r2SCAN run on Zr4InC2 [Cmcm] finished: shear modulus = 92.8 GPa, Young's modulus = 231 GPa